DFT results

1. A-lanthanum oxide, substitutional N impurity at the O site, charge -1, at a 4-fold site of O, C3v symmetry, atom: the defect's N, with 4 La as neighbours: r²SCAN ω<sub>E</sub> (stiffest axis, all other atoms clamped) 489 cm-1, Einstein-oscillator wavenumber ν̃_E for one atom vibrating along its second-stiffest axis in an otherwise rigid lattice 489 cm-1, single-atom vibrational frequency in the softest direction with all other atoms frozen 430 cm-1
2. indium phosphide (InP), H in an interstitial position adjacent to H in an interstitial position, charge 0, D2d symmetry, atom: one of the defect's two H, with 1 H as neighbours: r²SCAN ω<sub>E</sub> (stiffest axis, all other atoms clamped) 2969 cm-1, Einstein-oscillator wavenumber ν̃_E for one atom vibrating along its second-stiffest axis in an otherwise rigid lattice 647 cm-1, single-atom vibrational frequency in the softest direction with all other atoms frozen 298 cm-1
3. monoclinic HfO2 (P21/c), S on O's site, charge -1, at a 3-fold site of O, C1 symmetry, atom: the defect's S, with 3 Hf and 5 O as neighbours: RPBE at r2SCAN's lattice ω<sub>E</sub> (stiffest axis, all other atoms clamped) 500 cm-1
4. h-boron nitride (P6<sub>3</sub>/mmc), substitutional Si impurity at the B site adjacent to a substitutional C impurity at the B site, at the measured lattice, charge +1, C1 symmetry, atom: the defect's C, with 3 N as neighbours: HSE06 ω<sub>E</sub> (stiffest axis, all other atoms clamped) 1269 cm-1
5. wurtzite GaN (P63mc), B on Ga's site next to interstitial F, charge 0, C1 but nearly Cs symmetry, atom: the defect's F, with 1 B and 4 N as neighbours: r²SCAN ω<sub>E</sub> (stiffest axis, all other atoms clamped) 771 cm-1, Einstein-oscillator wavenumber ν̃_E for one atom vibrating along its second-stiffest axis in an otherwise rigid lattice 246 cm-1, single-atom vibrational frequency in the softest direction with all other atoms frozen 217 cm-1
6. 4H-silicon carbide (P6<sub>3</sub>mc), substitutional Sc impurity at the Si site adjacent to a substitutional F impurity at the C site, 4H polytype, charge +2, C1 symmetry, atom: the defect's F, with 2 Si and 1 Sc as neighbours: r²SCAN ω<sub>E</sub> (stiffest axis, all other atoms clamped) 422 cm-1, Einstein-oscillator wavenumber ν̃_E for one atom vibrating along its second-stiffest axis in an otherwise rigid lattice 249 cm-1, single-atom vibrational frequency in the softest direction with all other atoms frozen 205 cm-1
7. cubic diamond (carbon), substitutional Ge impurity adjacent to a substitutional B impurity, charge 0, C3v symmetry, atom: the defect's B, with 3 C and 1 Ge as neighbours: HSE06 at r2SCAN's lattice ω<sub>E</sub> (stiffest axis, all other atoms clamped) 1035 cm-1
8. α-alumina (R-3c), Al self-interstitial, charge +1, C3 symmetry, atom: the defect's Al, with 6 O and 2 Al as neighbours: r²SCAN ω<sub>E</sub> (stiffest axis, all other atoms clamped) 598 cm-1, Einstein-oscillator wavenumber ν̃_E for one atom vibrating along its second-stiffest axis in an otherwise rigid lattice 316 cm-1, single-atom vibrational frequency in the softest direction with all other atoms frozen 315 cm-1